Task: estimate the r²SCAN+U result for Cr₂P₄O₁₃ in P2₁/c.
Answer: conduction-band effective mass 4.70 m_0

Task: estimate the r2SCAN result for BaSi₂P₂ in P4₂mc.
Answer: conduction-band effective mass 0.57 m_0

Q: What does r²SCAN+U give for K2Mn(SeO4)2·2H2O in P-1?
A: The conduction-band effective mass is 0.58 m_0.

Task: estimate the r²SCAN+U result for K3Co2PaO6 in C2/m.
Answer: conduction-band effective mass 5.60 m_0

Task: estimate the r²SCAN+rVV10 result for C₈H₈DyNO₉ in P-1.
Answer: conduction-band effective mass 4.40 m_0

Q: What does r²SCAN+rVV10 give for CH₃ON₅ in Cc?
A: The conduction-band effective mass is 4.80 m_0.

Task: estimate the r²SCAN+rVV10 result for C4H2CdN2O2 in C2/c.
Answer: conduction-band effective mass 10.00 m_0

Q: What does r²SCAN+U give for CdMn₂O₄ in I4₁/amd?
A: The conduction-band effective mass is 1.10 m_0.

Q: What does r2SCAN give for BaVO₂(AsO₄) in P2₁/c?
A: The conduction-band effective mass is 15.00 m_0.

Task: estimate the r2SCAN result for Cr₂S₃ in P2₁/m.
Answer: conduction-band effective mass 1.60 m_0

Task: estimate the r²SCAN+rVV10 result for Ag₂MnSnSe₄ in Pmn2₁.
Answer: conduction-band effective mass 0.16 m_0

Q: What does r2SCAN give for Ba₅Y₈Zn₄O₂₁ in I4/m?
A: The conduction-band effective mass is 2.40 m_0.

Q: What does r2SCAN give for PrRhO3 in Pnma?
A: The conduction-band effective mass is 2.20 m_0.

Task: estimate the r²SCAN+rVV10 result for BaAgScSe₃ in Cmcm.
Answer: conduction-band effective mass 0.88 m_0

Task: estimate the r²SCAN+rVV10 result for Cs₂ZnVS₄ in Fddd.
Answer: conduction-band effective mass 15.00 m_0

Task: estimate the r2SCAN result for Rb₂KHfOF₅ in I4mm.
Answer: conduction-band effective mass 0.53 m_0